LiAl(PO4)(OH) (P-1), window: 2800 4000
functional: r2SCAN meta-GGA
Raman shift of the strongest line from 2800 to 4000 cm⁻¹: 3543 cm⁻¹
scattering efficiency S of the strongest band at Raman shifts from 2800 to 4000 cm⁻¹: 37.6 10⁻⁹ per cm and steradian
Raman efficiency summed over all non-longitudinal modes between 2800 and 4000 cm⁻¹: 37.6 10⁻⁹ per cm and steradian
Raman area ratio A_peak/A_total (strongest peak within 2800–4000 cm⁻¹ over full spectrum): 30 %
highest zone-centre vibrational wavenumber excluding the longitudinal-optical (LO) shift: 3550 cm⁻¹